First-principles data

The nearest metal to an H on metal at an O vacancy holding one H (charge +1) in amorphous In-Zn-O with In:Zn = 1:5 was studied in LAK ΔSCF on r2SCAN geometries (remark: not checked against measurements; a learned potential made the glass; some sites include a lasting rearrangement of the glass), where its Zn 2p XPS BE shift variability between sites where the probed atom is Zn (1 SD, n = 18) equals 0.19 eV.
The reaction O-H* + GeBr4 → O-GeBr3* + HBr (first ligand exchange) on hydroxylated α-Al2O3(0001), with 15.3 bridging OH per nm² (simulation box cross-sectional area: 1.37 nm2) was studied in HSE06-D3(BJ)//r2SCAN+rVV10 (remark: r2SCAN+rVV10 missed its lab check on barriers; a lower path may exist; the saddle covers only part of the step), where its forward barrier from the adsorbed state equals 0.70 eV, its energy of the transition state with respect to the infinitely separated reactants equals -0.05 eV and its maximum rise in energy from any state to a later one on the full reaction and desorption profile equals 0.87 eV.
Within rev-vdW-DF2, the band of the Si-O stretch of OH bonded to Hf and Si (one mode per cell) at the reacting site after the step O-H* + HfCp(NMe2)3 → O-Hf(NMe2)3* + CpH on α-cristobalite SiO2(101) surface with 4.9 single silanol groups per nm² (computational cell 1.6 nm² in area) (remark: not checked against measurements; the product may have lower forms) is found to have an integrated IR absorption intensity per cell, polarised along the surface normal of 88 km/mol.
Within PBEsol ΔSCF on r2SCAN+rVV10 geometries, a Mo atom (in ClMoO2; bonded to 2 O and Cl, and to O of the surface) of reacted MoO2Cl2 (split into ClHMoO3 (with OH from the slab, with no bond to the surface) and Cl (on Zn)) on hydroxylated hexagonal (wurtzite) ZnO(10-10) with terminal OH at 3.0, bridging OH at 3.0 and H2O at 3.0 per nm² (adsorbed at a surface density of 0.75 × 10¹⁴ per cm²) (remark: its lab check passed, but had no case like this; its calibration, in a metal, may not carry over; other products may be lower; less sure, as electrons probably drifted into a level that the hole pulls down; functionals disagree widely; less sure for a transition metal in a compound) is found to have a Mo 3d5/2 core-level binding energy (CLBE, from the surface's pre-adsorption vacuum level, aligned to one measured peak) of 236.73 eV.
The (4 3 -1) facet of tungsten disilicide (C11b structure, unreconstructed, vicinal to (110), lowest-energy step termination in PBEsol at midway chemical potentials, least-coordinated atom Si with 5 neighbours, stoichiometric) was studied in RPBE on rescaled PBEsol geometries (remark: not checked against measurements), where its WF equals 4.28 eV.
Within rev-vdW-DF2//r2SCAN+rVV10, the etch step COF2(g) → COF (on 1 As) + F (on 1 In) (COF2 breaking its C-F bond) on bare In0.5Ga0.5As(110) slab (simulation box with 1.46 nm² in-plane area) (remark: not checked against measurements; the alloy is an ordered stand-in; the path starts from an adduct; the saddle covers only a later part of the step; the saddle covers only part of the step) is found to have an energy barrier for the reverse reaction of 0.32 eV.
Within r2SCAN ΔSCF on r2SCAN+rVV10 geometries, a C atom (in C6O6W; bonded to O and W, and to N of the surface) of reacted W(CO)6 (turned into C6H2NO6W (with NH2 from the slab, on Hf)) on aminated monoclinic HfO2(001) with 3.8 × 10¹⁴ cm⁻² bridging NH2 and 3.8 × 10¹⁴ cm⁻² bridging OH (adsorbed at a surface density of 0.95 × 10¹⁴ per cm²) (remark: its lab check passed, but had no case like this; the surface is metastable, as it has a lower form; other products may be lower; less sure, as electrons probably drifted into a level that the hole pulls down) is found to have a C 1s core-level binding energy (CLBE, from the surface's pre-adsorption vacuum level, aligned to one measured peak) of 291.40 eV.
Within rev-vdW-DF2, the reaction Ir(EtCp)(cod)* → Ir(cyclo[C(CHCH3)CHCHCHCH])(cod)* + H* on Ir(211) (cod: 1,5-cyclooctadiene) (remark: this method missed its lab check; an adsorbate's ring lies on the surface, and has nearly left its metal) is found to have a barrier height from the adsorbed reactant to the transition state of 0.73 eV.